crystal & system & functional & remark & TS energy vs. gas-phase reactant [eV] \\
\hline
reaction Mo((CH3)3CN)2(N(CH3)2)2* → Mo((CH3)3CN)2(CH3NCH2)(N(CH3)2)* + H* on Mo(321) precovered with 1.8 (CH3)3CN per nm² & surface cell area 1.67 nm² & rev-vdW-DF2 & this method missed its lab check on clean surfaces' barriers & -3.03 \\